Simulation summary

In2AlCrS6 (C2/c) was studied in DFT (r2SCAN) (remark: without LO-TO splitting), where its highest zone-center phonon frequency equals 390 cm⁻¹. Within DFT (r2SCAN), AlIrF6 (R-3) is found to have a mean phonon frequency (Al) of 452 cm-1, a mean phonon frequency (Ir) of 187 cm-1 and a mean phonon frequency (F) of 366 cm-1. Within HSE06 + spin-orbit coupling, BaSn2 (P-3m1) is found to have a undoped conductivity over relaxation time (a, 300 K) of 8.0 ×10¹⁸ per Ω m s, a undoped conductivity over relaxation time (a, 600 K) of 17 ×10¹⁸ per Ω m s, a undoped conductivity over relaxation time (a, 900 K) of 26 ×10¹⁸ per Ω m s, a undoped conductivity over relaxation time (c, 300 K) of 3.0 ×10¹⁸ per Ω m s, a undoped conductivity over relaxation time (c, 600 K) of 5.8 ×10¹⁸ per Ω m s and a undoped conductivity over relaxation time (c, 900 K) of 9.2 ×10¹⁸ per Ω m s. Within r2SCAN + spin-orbit coupling, electron transport in LiHoGe (P-62m) (remark: The undoped crystal's own electrons and holes change the coefficient by 10 μV/K or more up to 10²⁰ per cm³ at 300 K, up to 10²⁰ at 600 K and up to 10²⁰ at 900 K, and the second set's often at heavier doping and lower temperature too. Those values hang on the overlap, and on giving electrons and holes the same relaxation time. r2SCAN can close a real gap. In the DFT code and without spin-orbit coupling, HSE06 gives these bands no gap) is found to have a highest power factor over relaxation time (300 K) of 4.2 ×10¹⁰ W/(m K² s), a highest power factor over relaxation time (600 K) of 10 ×10¹⁰ W/(m K² s) and a highest power factor over relaxation time (900 K) of 14 ×10¹⁰ W/(m K² s). MoSiP3O11 (R-3c) was studied in r2SCAN+U, where its highest phonon frequency equals 1309 cm-1, its mean phonon frequency equals 547 cm-1, its Debye temperature of the mean phonon frequency equals 1049 K, its widest phonon gap equals 112 cm-1, its zero point energy equals 101.7 meV/atom and its isochoric specific heat at 298 K equals 0.618 J/(g K). Within r2SCAN+rVV10, AgIn3P2Te2 (P-4m2) (at 300 K) is found to have a frequency below which heat is carried in 100 nm grains (50%) of 55 cm-1 and a frequency below which heat is carried in 100 nm grains (90%) of 102 cm-1. Within r2SCAN+U, CaMo2O4 (Pmmn) is found to have a rms displacement along one axis at 0 K (Ca) of 0.048 Å, a rms displacement along one axis at 0 K (Mo) of 0.033 Å and a rms displacement along one axis at 0 K (O) of 0.053 Å. NiAs-type NiBi was studied in PBEsol + spin-orbit coupling, where its resistivity at 300 K (a) equals 12 μΩ cm and its resistivity at 300 K (c) equals 16 μΩ cm.